monoclinic Th2OsAg (space group No. 11) | r2SCAN meta-GGA | zz component of the Os electric-field-gradient tensor in its principal axis system -25.1 ×10²¹ V/m² | EFG asymmetry parameter η at the Os site 0.28 | absolute value of eQV_zz/h at the osmium nucleus 522 MHz | highest NQR transition frequency for Os 264 MHz